Calculations on B2 ruthenium monoaluminide (under 3 GPa pressure) with DFT-PBEsol (remark: without LO-TO splitting) yield a highest-frequency Γ mode without LO–TO splitting of 331 cm^-1.

With DFT-PBEsol, we obtain for germanium carbide [R-3m, rhombohedral] ([1-100] axis strained uniaxially by +1%) (remark: doubtful) a m_e* of 0.29 m_0.

With DFT-PBEsol, we obtain for ordered Sn0.25Si0.75 [P3m1, trigonal] (under biaxial strain of -0.8% in the (0001) plane) a K_0 of 78 GPa.

In experiments on AlSb (F-43m), the thermal conductivity is 0.56 W/(cm K) (zincblende, 300 K). Calculations on aluminium antimonide with PET-OMat-S+D3(BJ) (machine-learned potential) yield an orientation-averaged phonon thermal conductivity at room temperature of 42.28 W m⁻¹ K⁻¹ and a lattice thermal conductivity (κ_xx + κ_yy + κ_zz)/3 at room temperature with one isotope per element of 43.06 W m⁻¹ K⁻¹.